| Formula | Symmetry | System | Functional | Computed minimum vertical band gap [eV] |
|---|---|---|---|---|
| orthorhombic C4H5NO3 | P2_12_12_1, orthorhombic | at 1 GPa | GW (G0W0@r2SCAN) | 7.368 |